Q: What does r2SCAN meta-GGA give for Sr3ScAs3 [Cmcm]?
A: The V/N is 30.2 Å^3/atom.

Task: estimate the r2SCAN meta-GGA result for Ba3ScInN4 [P21/m].
Answer: largest site-resolved magnetic moment 0.25 μ_B, saturation magnetization 0.00 T, abs(P(EF)) 0.00 % and E(lowest non-FM order) − E(FM) -32 meV per magnetic atom

Q: What does r²SCAN+rVV10 give for the (110) Cd₃ZnTe₄ surface [P4̄3m]?
A: The E_surf is 0.38 J m⁻².

Q: What does r²SCAN+rVV10 give for Au₂RuTe₃ [P1]?
A: The V/N is 22.6 Å^3/atom.